Formula; Space group; Case; Theory; Remark; Result; experimental value
HgPbSSe; P3m1, no. 156; -; HSE06@PBE; -; calculated band gap 0.97 eV; -
WMo2Si6; C222, no. 21; -; PET-OMAD-S+D3(BJ) (machine-learned potential); -; volume 12.8 Å³/atom; -
CdBe4S3Se2; R3m, no. 160; -; DFT-r2SCAN; -; calculated band gap 2.54 eV; -
Cs2HgCl4; P21, no. 4; -1.6% biaxial strain in the (010) plane; GLLB-SC; doubtful; hole mass (harmonic mean over directions) 1.762 m_e; -
Ga4SeS3; P3m1, no. 156; +1% biaxial strain in the (0001) plane; HSE06@PBE; -; calculated band gap 1.98 eV; -
Pd2CuAg; C2/m, no. 12; -; EAM (force field); -; bulk modulus 158 GPa; -
Ge9Si5; R3m; -0.8% biaxial strain in the (0001) plane; GFN1-xTB (tight binding); -; "energy relative to the unstrained cell 1.446 meV/atom; mean in-plane stress, positive in tension -1.246 GPa"; -
wurtzite InN; P63mc; -; HSEsol; -; calculated band gap 0.64 eV; band gap 0.7 eV (300 K, direct)